Simulation summary

Crystal & Symmetry & System & Theory & Remark & Isotropic ⁶⁹Ga hyperfine coupling a [MHz] & Axial ⁶⁹Ga hyperfine coupling b (A∥ = a + 2b) [MHz] \\
\hline
wurtzite GaN & P63mc & B on Ga's site next to B on Ga's site, charge +1, spin 1/2, about C1 symmetry, nucleus: Ga with 4 N at 1.91 to 2.01 Å, 2.01 Å from the atom with the most spin & DFT-HSE06 & the isotropic part lacks core polarization & -89.0 & -2.92 \\